DFT results

Within transition-state theory on r2SCAN+rVV10, the reaction F* + MoOCl4 → Cl* + MoOFCl3 on a-HfO<sub>2</sub> surface covered with fluorine at 6.7 atoms/nm² (1.19 nm² supercell, gas pressure 10 Pa) (remark: this method missed its lab check on sticking probabilities; one patch of a glass that a learned potential made; the slab has a lower form; with estimated vibrations) is found to have an Arrhenius activation energy E<sub>a</sub> with the adsorbed state as initial state, T = 250 °C of 1.21 eV, a log10 of the prefactor of the reaction from the adsorbed state in s⁻¹ at 250 °C of 12.8, a log k (base 10, k in s⁻¹) for the surface reaction from the adsorbed state at 250 °C of 1.2, a log10 of the back-reaction rate constant in s⁻¹ at 250 °C of 3.1 and a base-10 logarithm of the reactive sticking coefficient, 250 °C of -1.6. Within transition-state theory on HSE06-D3(BJ)//r2SCAN+rVV10, the reaction Mo(CO)2(NO)* + H2 → Mo(CO)(NO)(H2)* + CO on methylated amorphous SiO2 (a model of SiOCH), with 2.8 Si-CH3 and 1.4 OH per nm², carrying the product of O-H* + Mo(MeCp)(CO)2(NO) → O-Mo(CO)2(NO)* + MeCpH (1.45 nm² supercell, gas pressure 10 Pa) (remark: not checked against measurements; a lower path may exist; one patch of a glass that a learned potential made; the slab may have a lower form) is found to have an Arrhenius activation energy E<sub>a</sub> with the adsorbed state as initial state, T = 250 °C of 1.81 eV, a log k (base 10, k in s⁻¹) for the surface reaction from the adsorbed state at 250 °C of -4.5, a log10 of the back-reaction rate constant in s⁻¹ at 250 °C of 4.9 and a base-10 logarithm of the reactive sticking coefficient, 250 °C of -19.4. The reaction C8H20NSi* + H2O → SiMe2(nBu)(NMe2) + OH* at a full inhibitor layer of butyl(dimethylamino)dimethylsilane (bound by SiMe2(nBu)(NMe2) → SiC8H20N* + ½ H2; 1.9 per nm²) on bare (0001) face of ruthenium (1.57 nm² supercell, gas pressure 10 Pa) was studied in transition-state theory on optB88-vdW//r2SCAN+rVV10 (remark: r2SCAN+rVV10 missed its lab check on layers' densities and losses), where its Arrhenius activation energy E<sub>a</sub> with the adsorbed state as initial state, T = 250 °C equals 0.74 eV, its log k (base 10, k in s⁻¹) for the surface reaction from the adsorbed state at 250 °C equals 5.7, its log10 of the back-reaction rate constant in s⁻¹ at 250 °C equals 5.1, its −k<sub>B</sub> d ln k<sub>des</sub>/d(1/T) of the gaseous product at 250 °C equals 1.18 eV, its log10(k<sub>des</sub>/s⁻¹) of the gaseous product at 250 °C equals 7.9 and its base-10 logarithm of the reactive sticking coefficient, 250 °C equals -7.8. The reaction [CH2O3S]H* + RuO4 → [CH2O3S]ORuO2(OH)* at a full inhibitor layer of methanesulfonic acid (bound by MeSO3H → CH3SO3* + ½ H2; 5.6 per nm²) on clean TiN(100) (1.78 nm² supercell, gas pressure 10 Pa) was studied in transition-state theory on rev-vdW-DF2//r2SCAN+rVV10 (remark: not checked against measurements; an unconfirmed saddle; its electronic state is in doubt; the adsorbed precursor is ionized, so this holds only at about one per cell; with estimated vibrations), where its Arrhenius activation energy E<sub>a</sub> with the adsorbed state as initial state, T = 250 °C equals 1.55 eV and its log k (base 10, k in s⁻¹) for the surface reaction from the adsorbed state at 250 °C equals -4.1. The reaction C6H11O* + H2O → C6H12O + OH* at a full inhibitor layer of 3-hexyne (bound by hexyne + H* → C6H11*; 2.8 per nm²) on wurtzite CoO(0001) with 5.7 bridging OH per nm² (a model of cobalt's native oxide) (1.40 nm² cell, gas at 10 Pa) was studied in transition-state theory on HSE06-D3(BJ)//r2SCAN+rVV10 (remark: r2SCAN+rVV10 missed its lab check on layers' densities and losses; a higher saddle may lie on the way; includes a rearrangement of the surface; the top comes before the co-reactant splits), where its Arrhenius activation energy E<sub>a</sub> with the adsorbed state as initial state, T = 250 °C equals 1.31 eV and its log k (base 10, k in s⁻¹) for the surface reaction from the adsorbed state at 250 °C equals 0.8. Within transition-state theory on rev-vdW-DF2//r2SCAN+rVV10, the reaction ZrCp(NMe2)3 → C11H22N3Zr* + H* (by C-H scission; ZrCp(NMe2)3 = (cyclopentadienyl)tris(dimethylamido)zirconium) at a full inhibitor layer of (dimethylamino)trimethylsilane (bound by SiMe3(NMe2) → SiC5H14N* + ½ H2; 2.0 per nm²), less one molecule per cell, on bare W(110) (1.48 nm² cell, gas at 10 Pa) (remark: not checked against measurements; an unconfirmed saddle; with estimated vibrations) is found to have an Arrhenius activation energy E<sub>a</sub> with the adsorbed state as initial state, T = 250 °C of 0.42 eV, a log k (base 10, k in s⁻¹) for the surface reaction from the adsorbed state at 250 °C of 9.0, a log10 of the back-reaction rate constant in s⁻¹ at 250 °C of 6.3 and a base-10 logarithm of the reactive sticking coefficient, 250 °C of 0.0. The reaction Ru(EtCp)2 → C14H17Ru* + H* (by C-H scission; Ru(EtCp)2 = bis(ethylcyclopentadienyl)ruthenium) at a full inhibitor layer of (dimethylamino)trimethylsilane (bound by SiMe3(NMe2) → SiC5H14N* + ½ H2; 1.9 per nm²), less one molecule per cell, on bare Cu(110) (1.08 nm² cell, gas at 10 Pa) was studied in transition-state theory on rev-vdW-DF2//r2SCAN+rVV10 (remark: not checked against measurements; with estimated vibrations), where its Arrhenius activation energy E<sub>a</sub> with the adsorbed state as initial state, T = 250 °C equals 1.22 eV, its log k (base 10, k in s⁻¹) for the surface reaction from the adsorbed state at 250 °C equals 1.3, its log10 of the back-reaction rate constant in s⁻¹ at 250 °C equals 3.5 and its base-10 logarithm of the reactive sticking coefficient, 250 °C equals -5.2. Within transition-state theory on rev-vdW-DF2//r2SCAN+rVV10, the reaction Ru(chd)(CO)3 → Ru(chd)(CO)2* + CO (Ru(chd)(CO)3 = tricarbonyl(1,3-cyclohexadiene)ruthenium) on OH-terminated a-WO<sub>3</sub> (4.1 OH/nm²) as a model for tungsten native oxide (1.46 nm² supercell, gas pressure 10 Pa) (remark: this method missed its lab check on sticking probabilities; a lower path may exist; one patch of a glass that a learned potential made) is found to have an Arrhenius activation energy E<sub>a</sub> with the adsorbed state as initial state, T = 250 °C of 1.66 eV, a log k (base 10, k in s⁻¹) for the surface reaction from the adsorbed state at 250 °C of -1.8, a log10 of the back-reaction rate constant in s⁻¹ at 250 °C of 7.6 and a base-10 logarithm of the reactive sticking coefficient, 250 °C of -14.7. Within transition-state theory on r2SCAN+rVV10, the reaction CoCp2 → C10H9Co* + H* (by C-H scission, and then H2O leaves to the gas, taking the surface's OH with it; CoCp2 = bis(cyclopentadienyl)cobalt) on native-oxide model for ruthenium consisting of a disordered RuO<sub>2</sub> layer on Ru(0001) with 3.8 OH per square nanometre (1.57 nm² supercell, gas pressure 10 Pa) (remark: this method missed its lab check on sticking probabilities; crowded by its periodic images; one patch of a glass that a learned potential made; the adsorbed molecule is an ion) is found to have an Arrhenius activation energy E<sub>a</sub> with the adsorbed state as initial state, T = 250 °C of 1.22 eV, a log10 of the prefactor of the reaction from the adsorbed state in s⁻¹ at 250 °C of 12.2 and a log k (base 10, k in s⁻¹) for the surface reaction from the adsorbed state at 250 °C of 0.4. Within transition-state theory on optB88-vdW//r2SCAN+rVV10, the reaction Mo(MeCp)(CO)(NO)* + H2 → MoH(CO)(NO)* + MeCpH on amorphous MoO3 with 4.1 OH per nm² (a model of molybdenum's native oxide), carrying the product of Mo(MeCp)(CO)2(NO) → Mo(MeCp)(CO)(NO)* + CO (1.46 nm² supercell, gas pressure 10 Pa) (remark: not checked against measurements; a higher saddle may lie on the way; a lower path may exist; a spin crossing wasn't calculated; one patch of a glass that a learned potential made; the precursor's own reaction is doubtful) is found to have an Arrhenius activation energy E<sub>a</sub> with the adsorbed state as initial state, T = 250 °C of 1.64 eV, a log k (base 10, k in s⁻¹) for the surface reaction from the adsorbed state at 250 °C of -4.2, a log10 of the back-reaction rate constant in s⁻¹ at 250 °C of 3.3 and a base-10 logarithm of the reactive sticking coefficient, 250 °C of -17.3. The reaction O-H* + Ru(C6H6)(chd) → O-Ru(C6H6)(chd·H)* (Ru(C6H6)(chd) = (benzene)(1,3-cyclohexadiene)ruthenium) on OH- and NH-terminated β-Si<sub>3</sub>N<sub>4</sub>(0001) (6.0 OH/nm², 6.0 NH/nm²) (1.50 nm² supercell, gas pressure 10 Pa) was studied in transition-state theory on r2SCAN+rVV10 (remark: this method missed its lab check on sticking probabilities; a lower path may exist; the saddle may be that of another motion; the slab has a lower form), where its Arrhenius activation energy E<sub>a</sub> with the adsorbed state as initial state, T = 250 °C equals 0.81 eV, its log10 of the prefactor of the reaction from the adsorbed state in s⁻¹ at 250 °C equals 12.6, its log k (base 10, k in s⁻¹) for the surface reaction from the adsorbed state at 250 °C equals 4.7, its log10 of the back-reaction rate constant in s⁻¹ at 250 °C equals 11.4 and its base-10 logarithm of the per-site forward rate in s⁻¹ at 250 °C, assuming no reverse reaction equals -3.0. Within transition-state theory on r2SCAN+rVV10, the reaction HfCp(NMe2)3 → C11H22HfN3* + H* (by C-H scission, on the surface's metal atoms; HfCp(NMe2)3 = (cyclopentadienyl)tris(dimethylamido)hafnium) on O-precovered Mo(110) (θ = 0.5 ML, threefold hollows, 2×1 structure) (1.12 nm² supercell, gas pressure 10 Pa) (remark: this method missed its lab check on sticking probabilities; a lower path may exist; crowded by its periodic images; other bonds change too; with estimated vibrations) is found to have an Arrhenius activation energy E<sub>a</sub> with the adsorbed state as initial state, T = 250 °C of 0.60 eV, a log10 of the prefactor of the reaction from the adsorbed state in s⁻¹ at 250 °C of 14.7 and a log k (base 10, k in s⁻¹) for the surface reaction from the adsorbed state at 250 °C of 9.0. Within transition-state theory on optB88-vdW//r2SCAN+rVV10, the reaction Mo(NMe2)3* + H2 → MoH(NMe2)2* + HNMe2 on amorphous TiO<sub>2</sub> (4.1 OH per nm²) with Mo(NMe2)4 chemisorbed at a surface O-H site as O-Mo(NMe2)3* after loss of one dimethylamine molecule (1.46 nm² supercell, gas pressure 10 Pa) (remark: not checked against measurements; a lower path may exist; one patch of a glass that a learned potential made; the precursor's own reaction is doubtful) is found to have an Arrhenius activation energy E<sub>a</sub> with the adsorbed state as initial state, T = 250 °C of 0.87 eV, a log k (base 10, k in s⁻¹) for the surface reaction from the adsorbed state at 250 °C of 1.2, a log10 of the back-reaction rate constant in s⁻¹ at 250 °C of 6.8 and a base-10 logarithm of the per-site forward rate in s⁻¹ at 250 °C, assuming no reverse reaction of -6.2.